an O vacancy with added H and F near the interface of amorphous Al2O3 on amorphous InGaZnO4 (6.4 Å into the amorphous InGaZnO4 from interface 1) was studied in HSE (remark: one site in one model; the defect moves or rebonds away from this site; a lower structure may be missing; not checked against measurements), where its binding energy (positive if bound) relative to a free H atom and a free F atom (charge +2 before and after) equals 6.75 eV, its binding energy (positive if bound) relative to a free H atom and a free F atom (Fermi level at the VBM of amorphous InGaZnO4) equals 6.75 eV, its binding energy (positive if bound) relative to a free H atom and a free F atom (Fermi level at mid-gap of amorphous InGaZnO4) equals 6.75 eV and its binding energy (positive if bound) relative to a free H atom and a free F atom (Fermi level at the CBM of amorphous InGaZnO4) equals 6.75 eV.
Within r²SCAN, an O vacancy with added H and F near the a-SiO₂/a-InGaZnO₄ interface (model 2) (5.7 Å into the amorphous SiO2 from interface 1) (remark: one site in one model; not checked against measurements) is found to have a binding energy (positive if bound) relative to a free H atom and a free F atom (charge 0 before and after) of 8.26 eV, a binding energy (positive if bound) relative to a free H atom and a free F atom (Fermi level at the VBM of amorphous InGaZnO4) of 6.70 eV, a binding energy (positive if bound) relative to a free H atom and a free F atom (Fermi level at mid-gap of amorphous InGaZnO4) of 8.21 eV and a binding energy (positive if bound) relative to a free H atom and a free F atom (Fermi level at the CBM of amorphous InGaZnO4) of 8.26 eV.